Simulation summary

compound; symmetry; system; theory; remark; net magnetization [μB/atom]; measured
Fe4Ni; Fmmm; +2% biaxial strain in the (001) plane; WC; -; 2.05; unstrained Fe0.8Ni0.2 (alloy): saturation moment per atom = 2.22 μB
Co7 Ir1; Fmmm; -; DFT (PBEsol); -; 1.44; -
ilmenite-type CoMnO₃; -; -; AM05; -; 0.00; saturation moment per atom = 0.144 μB (ilmenite, extrapolated to 0 K and infinite field)
Cr2 Ni1 S4; Fd3̄m; -; LDA (VWN); -; 0.59; -
GdNi4As12; Im-3; -; PBE+U; -; 0.44; -
Ag1 Au1 Gd1 In4; Pnma; -; PBE+U; -; 1.04; -
Li1 Se2 V1; R3̄m; pressure: 6 GPa; DFT (PBE); -; 0.50; -
VTeSe; P3m1; on the lattice of NiTeSe; DFT (LDA); -; 0.41; -
Ni1 Pd1; R3̄m; -; DFT (PBEsol); -; 0.49; -
MnO2; P42nm; at 12 GPa; r2SCAN+rVV10; -; 0.00; -
EuRuGe2; Pnma; -; PBE+U; -; 0.00; -
Au1 La2 Mn3 Si4; P4̄m2; -; DFT (r2SCAN); -; 1.14; -
Co1 Pb2 S4 Zn1; P4/mmm; pressure: 2 GPa; BLYP; -; 0.18; -
Co2 Cu2 Ni3; R3m; -; PW91; -; 0.72; -
Ag1 Co5 Sn2; Pm; -; DFT (LDA); -; 0.55; -
alpha-Sr2VO4; I4/mmm; +1.5% biaxial strain in the (110) plane; vdW-DF-cx; -; 0.12; -
Al5 Co2 Rh5 Ti2; P4mm; -; DFT (PBEsol); -; 0.02; -
Co3 Mn3 Pt2; P4mm; under biaxial strain of +2% in the (001) plane, other dimensions fixed; DFT (LDA); not the ground state; 2.06; -
Fe2 Ge2 Rh1 Y1; Cmmm; -; DFT (PBE); -; 0.39; -
Al1 Mn2 Ta1; Fm3̄m; -; DFT (PBEsol); -; 0.50; -
B2 Fe1 Ni1; Imma; ε_biax = +3% in the (001) plane; DFT (LDA); -; 0.17; -
Si1 Ta1 Ti1; F4̄3m; -; LDA (VWN); -; 0.66; -
rutile chromium(IV) oxide; P4₂/mnm; under uniaxial strain of +1% in the [001] direction; DFT (LDA); -; 0.67; unstrained CrO2 (rutile, P42/mnm): saturation moment per atom = 0.69 μB
Hf1 O4 V1; Pmmn; pressure: 8 GPa; DFT (PBE); -; 0.17; -